## C11H14O8 [P21]
r2SCAN+rVV10 results
average Bader volume per C atom: 6.9 Å^3
average Bader volume per H atom: 6.5 Å^3
average Bader volume per O atom: 15.7 Å^3

## Fr2Be3S4 [Ibam]
r2SCAN + SOC results
VB spin splitting: 0.00 meV
k-linear spin-splitting coefficient of the valence band: 0.00 eV Å
spin-orbit-induced spin splitting in the conduction band: 0.00 meV
spin-splitting parameter α of the conduction band: 0.00 eV Å